Computed values

| compound | space group | case | method | remark | formation energy [eV] |
|---|---|---|---|---|---|
| CSi7 | P1, No. 1 | neutral silicon on the carbon site (Si_{C}), -0.75% biaxial strain in the (001) plane (ordered crystal's axes), 32-atom supercell, C-rich conditions | DFT (r2SCAN) | doubtful: it includes the strain energy of another functional's geometry | -0.85 |
| ordered Cd0.25Hg0.75Se | P-42m, No. 111 | neutral vacant cadmium site (Va_{Cd}), (001) biaxial strain ε = -0.5%, 32-atom cell, relative to the pure elements | DFT (r2SCAN) | doubtful: it includes the strain energy of another functional's geometry | 2.84 |
| Co3NiSi8 | Cmmm, No. 65 | neutral silicon on the cobalt site (Si_{Co}) (site 2 of 2), 24-atom cell, chemical potentials of the pure elements | PET-OMat-S (machine-learned potential) | - | 3.07 |
| Hf3Ti3N4O6 | Amm2, No. 38 | neutral hafnium on the titanium site (Hf_{Ti}) (next to 3 N and 3 O), 48-atom cell, chemical potentials of the pure elements | DFT (LDA) | - | -0.97 |
| NbSiC2 | P3m1, No. 156 | neutral vacant niobium site (Va_{Nb}) (site 1 of 3), 48-atom cell, chemical potentials of the pure elements | DFT (LDA) | doubtful: it includes the strain energy of another functional's geometry | 4.75 |
| HfZrSe2Te2 | P2/m | neutral Zr vacancy, 24-atom cell, from the pure elements | DFT (LDA) | doubtful: it includes the strain energy of another functional's geometry | 5.13 |
| BaTiO3 | Pm, No. 6 | neutral vacant oxygen site (Va_{O}) (next to 1 Ti), 30-atom cell, chemical potentials of the pure elements | DFT-PBEsol | - | 5.33 |
| ordered In0.5Al0.5N | P3m1, No. 156 | neutral vacant aluminum site (Va_{Al}) (site 2 of 2), 32-atom cell, chemical potentials of the pure elements | DFT-PBE | doubtful: it includes the strain energy of another functional's geometry | 8.41 |
| PdCrO2 | R-3m | neutral Pd vacancy, 28-atom cell, from the pure elements | DFT-PBE | not the ground state | 0.83 |
| Ga6P5As | P3m1, No. 156 | neutral vacant arsenic site (Va_{As}), 48-atom cell, chemical potentials of the pure elements | DFT-PBEsol | - | 2.89 |
| SnBiSbSe4 | R3m | neutral Se-on-Sn antisite, 28-atom cell, from the pure elements | PET-MAD-S 1.6 (machine-learned potential) | doubtful: it includes the strain energy of another functional's geometry | 1.59 |
| ordered InP0.5As0.5 | Pmm2, No. 25 | neutral vacant indium site (Va_{In}) (site 1 of 6), 24-atom cell, chemical potentials of the pure elements | PET-OMAD-S+D3(BJ) (machine-learned potential) | - | 3.43 |
| YSc2GaN4 | R3m, No. 160 | neutral scandium on the yttrium site (Sc_{Y}), 32-atom cell, chemical potentials of the pure elements | DFT-PBEsol | doubtful: it includes the strain energy of another functional's geometry | -0.54 |
| Tl3AsSe2S | Cm | neutral S-on-Se antisite, 28-atom cell, from the pure elements | DFT (r2SCAN) | doubtful: it includes the strain energy of another functional's geometry | -0.03 |
| TaW3S7Se | P3m1, No. 156 | neutral vacant sulfur site (Va_{S}) (site 5 of 7), 36-atom cell, chemical potentials of the pure elements | SevenNet-0 (machine-learned potential) | doubtful: it includes the strain energy of another functional's geometry | 2.77 |
| GeSi6 | Cm, No. 8 | neutral silicon on the germanium site (Si_{Ge}) (site 2 of 2), Si-rich environment, 42 atoms per supercell | DFT (LDA) | doubtful: it includes the strain energy of another functional's geometry | 0.03 |